Q: What does vdW-DF-C09 give for AgCuIn2Bi2 [F222]?
A: The density of states within about 0.2 eV of the Fermi level is 0.392 states/eV per atom.